Computed values

According to rev-vdW-DF2//r2SCAN+rVV10, MoO2Br2 adsorbed on bare C54-TiSi2(001) (1.57 nm² cell) (remark: not checked against measurements; includes a rearrangement of the surface; the slab has a lower form) has a molecular adsorption energy (negative if bound) of -5.47 eV.
According to ωB97M-V/C-PCM//B3LYP-D4, the reaction in which aqueous H2O2 oxidizes the silicon–silicon bond of the SiH(GeH3)2-SiH3 cluster model for SiGe (3 further explicit waters, etchant at 1 mol/L, one-step oxidation) (remark: this method missed its lab check) has a free energy of the pre-reaction complex with respect to the isolated reactants at 25 °C of 47.0 kJ/mol, a Gibbs energy of the transition state relative to the separated reactants (2 Si-O bonds form, Si-Si breaks, O-O breaks and 4 H transfers, 25 °C) of 145.3 kJ/mol and a G_rel of the product complex (25 °C, reference: infinitely separated reactants) of -445.0 kJ/mol.
According to r2SCAN+rVV10, the reaction O-H* + MoO2Cl2 → O-MoO2Cl* + HCl at a full inhibitor layer of pyrrole (bound by pyrrole + OH* → C4H4N* + H2O; 2.7 per nm²), less one molecule per cell, on amorphous Al2O3 with 7.2 OH per nm² (1.11 nm² cell) (remark: not checked against measurements; one patch of a glass that a learned potential made; the slab has a lower form) has a ΔE_rxn (separated reactants → adsorbed products) of -0.70 eV and an overall energy change of reaction from isolated reactants to isolated products of -0.12 eV.
According to r2SCAN+rVV10, an S atom (in SH; bonded to H, and to Hf of the surface) of reacted H2S (split into SH (on Hf) and H (on O)) on bare monoclinic HfO2(-111) (coverage 0.76 per nm²) (remark: other products may be lower) has a bond length d(S-H) of 1.34 Å, a r(S_ads–Hf_surf) of 2.57 Å and a z coordinate relative to the highest non-hydrogen atom of the slab without adsorbate of 1.1 Å.
At the optB88-vdW//rev-vdW-DF2 level, dissociation of cyclo[C(CH2CH3)(SiCl2)CHCHCHCH]* into cyclo[C(CH2CH3)(SiCl)CHCHCHCH]* and Cl* on the Ru/Si-terminated (110) slab of CsCl-type RuSi (remark: the same calculation in rev-vdW-DF2 missed its lab check) shows an E_TS − E_IS, with the adsorbed reactant as initial state of 0.62 eV.
At the DFT (r2SCAN) level, a Ga atom (neighbours O at 1.81, 1.85 and 1.91 Å; nearest metal Zn at 2.76 Å; 1.59 Å from the defect) with the most spin in its sphere at an O vacancy (charge +1; the missing O was bonded to 2 Ga and 1 Zn; nearest metals Ga at 1.6 Å, Zn at 1.8 Å, Ga at 2.1 Å, Zn at 3.4 Å and Zn at 3.4 Å) in amorphous oxide of Ga and Zn in the atomic ratio 1:5 (remark: not checked against measurements; a learned potential made the glass; this method's Ga and In couplings were 30 to 70% too small in two measured radicals; the isotropic part lacks core polarization; this form is never the stable one in HSE06) shows a ⁶⁹Ga isotropic hyperfine coupling constant of 1626 MHz, a smallest-magnitude principal value of the ⁶⁹Ga hyperfine tensor of 1555 MHz, a principal ⁶⁹Ga HFCC (middle in magnitude) of 1558 MHz and a gallium-69 principal hyperfine parameter A of largest magnitude of 1766 MHz.
According to r2SCAN+rVV10//rev-vdW-DF2, cyclo[CCCHCH(O)CHCH]_ads → cyclo[CCCCHCH(O)CH]_ads + H_ads at the molybdenum (110) surface (remark: not checked against measurements) has a reaction energy at infinite separation of the adsorbed species of 0.20 eV.
According to transition-state theory with Eckart tunneling on PW6B95-D3(BJ)//ωB97X-D3(BJ), the gas-phase ligand exchange SiH2Cl2 + SiH2I2 → SiHCl2I + SiH3I (remark: not checked against measurements) has a common logarithm of the high-pressure limiting rate coefficient in cm³ molecule⁻¹ s⁻¹ at 100 °C of -37.2, a common logarithm of the high-pressure limiting rate coefficient in cm³ molecule⁻¹ s⁻¹ at 200 °C of -32.4, a common logarithm of the high-pressure limiting rate coefficient in cm³ molecule⁻¹ s⁻¹ at 300 °C of -29.3 and a common logarithm of the high-pressure limiting rate coefficient in cm³ molecule⁻¹ s⁻¹ at 400 °C of -27.1.
At the HSE06 ΔSCF level, a Hf atom (bonded to 6 O at 2.10 to 2.34 Å and 1 Si at 2.83 Å; 1.9 Å from the defect's centre; 1.3 Å into the orthorhombic Hf0.5Zr0.5O2 from the interface) at an O vacancy (charge -1; spin moment 1 μB; 0.3 Å into the orthorhombic Hf0.5Zr0.5O2 from the interface) in a stack of orthorhombic Hf0.5Zr0.5O2(100)/amorphous SiO2 stack (remark: atoms' shifts narrowly missed their lab check; one small model of the interface; the alloy is an ordered stand-in; the mean of any spin-split line; the frozen core made Hf's shifts 21% too large in test molecules) shows a core-level Hf 4f binding-energy shift (relative to the mean line inside the orthorhombic Hf0.5Zr0.5O2 without the defect) of -1.26 eV.
At the ωB97M-V/SMD//B3LYP-D4 level, the SiH2(SiH3)–OH molecule in water (before any attack on the bond shown by the dash) shows a Si-O WBO (bond to leaving group) of 0.75, an IAO partial charge of the central Si of 0.87 e, a net atomic charge of the leaving O from IAO population analysis of -0.92 e, a HOMO level of -10.130 eV and a LUMO eigenvalue (state may have diffuse character) of 0.879 eV.
According to DFT (r2SCAN), Al,Ce-codoped polar orthorhombic (Pca2_1) HfO2 with Al on 12.5% and Ce on 6.25% of the cation sites and compensating vacancies on 3.12% of the O sites (stress-free, one quasi-random Hf26Al4Ce2O62 cell) (remark: not checked against measurements) has an a-axis lattice parameter of 5.256 Å, a unit-cell edge b of 4.988 Å and a c-axis length of 5.069 Å.
At the HISS level, a substitutional S impurity (S_Ge) in Ge (net spin 1 μB at charge +1 and 0 μB at charge 0) (remark: it has rearranged away from the named sites; such values missed their lab check) shows a Franck–Condon shift d_FC in charge state +1, from the geometry of charge state 0 of 0.55 eV and a Franck–Condon shift d_FC in charge state 0, from the geometry of charge state +1 of 0.25 eV.